zinc phosphorus triselenide (0001) in R-3 | r2SCAN+rVV10 | E_surf 0.14 J m⁻²
lithium titanyl arsenate in C2/c | G0W0 from r2SCAN | calculated direct–fundamental quasiparticle gap difference (G₀W₀, electron–hole interaction neglected) 0.00 eV
RbSc₂F₇ (100) in Cmmm | DFT-r2SCAN | E_surf 0.35 J m⁻²
PbBiCuTe₃ in Pnma | DFT-HSE06 | ΔEf -0.26 eV atom⁻¹
Cu₂AlGe₂Si₂BAs₈ in P-4 | DFT-HSE06 | volume per atom 20.4 Å^3/atom
Ca₅Sn₂Ge₂Te₃ (001) in P4/mmm | DFT-r2SCAN | E_surf 0.33 J m⁻²
Na₂AuP in Cmcm, temperature: 600, bands: hse06, doping: 19 | Boltzmann transport at a constant relaxation time (r2SCAN's bands fitted to HSE06's, with spin-orbit coupling) | Seebeck coefficient at 600 K and an electron concentration of 10¹⁹ cm⁻³ in the constant relaxation time approximation -280 uV/K | electron conductivity effective mass at 600 K and a carrier concentration of 10¹⁹ cm⁻³ 0.21 m_e | electron Fermi-surface complexity factor (carrier density 10¹⁹ cm⁻³, T = 600 K) 2.9 | (S²σ)_max for electron doping (CRTA, τ = 10 fs, T = 600 K) 17.2 μW/(cm K²) | n-type PF_max (best axis, 600 K, τ = 10 fs) 41.0 μW/(cm K²) | best-to-worst-axis S²σ ratio at 600 K, at the electron concentration that maximises the best-axis S²σ 11.6
CsZnScS₃ in Cmcm | r2SCAN+rVV10 | highest zone-centre vibrational wavenumber excluding the longitudinal-optical (LO) shift 349 cm^-1 | IR intensity ratio I_max/ΣI 40 % | band strength A of the most intense infrared absorption 1027 km/mol per formula unit | total IR intensity per unit volume 17.31 km/mol per Å³
CaSn₂O₅ in Cmcm | DFT-HSE06 | calculated smallest direct gap 3.29 eV | calculated Eg (with SOC) 3.23 eV
ZnIn₂GeN₄ in I-4, temperature: 300, grain: 20 | r2SCAN+rVV10 | phonon thermal conductivity κph in the direction where it is highest, from the Boltzmann equation with r2SCAN at 300 K 42.29 W/mK | isotropic average of the lattice thermal conductivity tensor at 300 K without isotopic disorder (phonon Boltzmann equation, r2SCAN meta-GGA) 43.09 W/mK | 4-phonon to total scattering rate ratio for heat-carrying modes (phonon BTE, r2SCAN, 300 K) 4.2 % | phonon mean free path at which the normalized cumulative κL reaches 0.5 (BTE with r2SCAN, T = 300 K) 240.1 nm | r2SCAN-BTE κl ∥ a at 300 K 42.29 W/mK | b-axis lattice thermal conductivity at 300 K from the Boltzmann transport equation with r2SCAN 42.29 W/mK
Tl₂Mo₄O₁₃ in P6₃, temperature: 300 | r2SCAN+U | c-axis lattice thermal conductivity at 300 K from the Boltzmann transport equation with r2SCAN+U 0.35 W/mK
LaYO₂(O₂) in Cm | Boltzmann equation in r2SCAN | proportion of κL due to wave-like phonon tunnelling at 300 K (Boltzmann equation, r2SCAN) 2.13 % | lattice thermal conductivity anisotropy ratio κ_max/κ_min at 300 K (BTE, r2SCAN) 1.36 | lattice thermal conductivity along the least conductive direction at 300 K (BTE, r2SCAN) 6.88 W/mK | mean relative phonon linewidth at 300 K (r2SCAN) 1.9 % | Tr(κL)/3 at 300 K from DFT (r2SCAN) and the Boltzmann transport equation 8.47 W/mK
HgCd₂ (20-23) in P6₃/mmc | r2SCAN+rVV10 | E_surf 0.64 J m⁻²
divanadium carbide in P4₂/mnm | DFT-r2SCAN | minimum optical phonon frequency at q = 0 -77 cm^-1 | highest zone-centre vibrational wavenumber excluding the longitudinal-optical (LO) shift 751 cm^-1
LaY₂C₄ (111) in C2/m | r2SCAN+rVV10 | E_vac − EF 2.59 eV
YTh₂N₃ in P-3m1 | DFT-r2SCAN | ΔEf -1.78 eV atom⁻¹
ordered NbSe₀.₂₅S₀.₇₅ (11-20) in P-6m2 | DFT-PBEsol | E_surf 1.30 J m⁻²
Cs₂Cu₇Nb₃Te₁₂ in Imm2 | DFT-r2SCAN | magnetic moment per atom 0.00 μ_B/atom
Li₂ScZrSb₈O₁₅N in C2 | r2SCAN+rVV10 with the gap of HSE06, with independent particles | thin-film extinction coefficient (k) at λ = 193 nm 1.16 | optical constant n of the film at a wavelength of 193 nm 2.17
AgPa3N4S2 in R3m | DFT-r2SCAN | magnetic moment per atom 0.00 μ_B/atom
(OF₂)(SF₆) in P1 | BSE on r2SCAN | X-ray linear dichroism (XLD) at the oxygen K edge 24.20 Mb | BSE depth of the lowest-energy O K-edge XAS peak below the CBM 9.2 eV
SmY₃O₆ in Ia-3 | DFT-r2SCAN (remark: 4f moments left out) | magnetic moment per atom 0.00 μ_B/atom
1T-lithium vanadium disulfide | r2SCANh (remark: the magnetic order is undecided) | max. atomic moment 1.69 μB | magnetization 0.00 T | E(lowest non-FM order) − E(FM) -13 meV per magnetic atom
Na5Ca2N in P-3m1 | r2SCAN+rVV10 | ΔEf -0.34 eV atom⁻¹
Ba₂CdTaO₆ in Fm-3m | G0W0 from r2SCAN | G0W0 band narrowing at the Fermi level (r2SCAN starting point) -1 % | occupied band width W_occ (G0W0 starting from r²SCAN) 5.23 eV | G0W0 quasiparticle weight at the Fermi level (r2SCAN starting point) 0.53
Li₃MgB₆C₆ in P-31m, spin-orbit: if heavy | DFT-r2SCAN | Allen–Dynes logarithmic average frequency 64.8 meV | r2SCAN London penetration depth λL in the clean limit, including any SOC correction 81 nm | intrinsic coherence length ξ0 (r²SCAN, SOC-corrected where applicable) 8 nm | relative spread of the superconducting gap over the Fermi surface (r2SCAN, with any SOC correction) 128 % | λ × mean-squared phonon energy from r2SCAN (SOC correction included, if any) 5841 meV²
Sc₃CoC₄ in Immm | DFT-r2SCAN (remark: the magnetic order is undecided) | max. atomic moment 0.60 μB | magnetization 0.00 T | absolute value of the spin polarization at EF 0.00 % | E(lowest non-FM order) − E(FM) -7.2 meV per magnetic atom
Ti₂Nb₂C₃Cl₂ in P-3m1 | anisotropic Eliashberg theory in PBEsol | Tc obtained by solving the anisotropic Eliashberg equations 1.8 K
ordered SiTe₀.₅S₁.₅ (010) in P222₁ | r2SCAN+rVV10 | E_surf 0.66 J m⁻²
CsNi₂CoO₆ (001) in Cmcm, without spin polarization | r2SCAN+U | IP 3.25 eV
Zn₃AsI₃ in Pmm2 | r2SCAN+rVV10 | shear modulus μ 16 GPa | Young's modulus (Y) 40 GPa
ErLuTe₂ in R-3m | DFT-PBEsol | shear modulus μ 21 GPa | Young's modulus (Y) 58 GPa